Computed values

According to r²SCAN, Ga2Zr [I41/amd] has a worst-axis ρ0λ of 26.4 ×10⁻¹⁶ Ω m².
According to r²SCAN, As4Ca2HfY [P2/m] has a worst-axis ρ0λ of 49.8 ×10⁻¹⁶ Ω m².